Computed values

crystal & symmetry & system & theory & remark & result & lab value \\
\hline
CaNa$_{3}$Se$_{4}$Y & P-43m, No. 215 & La on the Y site, substitution level 1/4 & hybrid DFT (HSE06) & - & calculated max. energy gap near E$_{F}$ 3.553 eV; calculated HOMO-LUMO energy gap ΔE$_{HL}$ 3.553 eV & - \\
wurtzite AlN (10-10) surface & - & 5.4 Å thick film & PBE+D4 & - & VBM depth below vacuum 5.6 eV & AlN (P63mc): ionisation energy = 9.5 eV (air-exposed epitaxial film, unchanged after sputter and anneal, synchrotron ARUPS) \\
NTaV & P4/nmm, No. 129 & neutral Ta vacancy, cell size N$_{atoms}$ = 24 & DFT (r2SCAN) & - & N(E) within ~0.4 eV of E$_{F}$ 0.496 states/eV per atom & - \\
anti-NiAs-type NNb & - & - & optB86b-vdW & doubtful: it includes the strain energy of another functional's geometry & ΔE$_{f}$ -1.4 eV atom⁻¹ & NNb (phase not stated): formation enthalpy = -237.42 kJ/mol (298 K) \\
GeSi5 & I-4m2 & neutral Si vacancy (site 1 of 3), 30-atom cell, Ge-rich & revPBE & - & defect formation energy 3.7 eV & - \\
ordered GaTe$_{0.75}$Se$_{0.25}$ & P-3m1, No. 164 & Sb on the Te site (site 3 of 3), substitution level 1/18 & PBE+D3(BJ) & doubtful & ΔE$_{sub}$ 1.0 eV & - \\
InGaAs2 & P1 & neutral In-on-Ga antisite (site 1 of 3), 24-atom cell & DFT (r2SCAN) & - & average outward relaxation of the first-neighbor shell around the defect 0.114 Å; largest displacement of a host atom 0.130 Å & - \\
wurtzite Si$_{0.5}$Ge$_{0.5}$ & - & - & DFT (r2SCAN) & - & incompressibility 84 GPa & - \\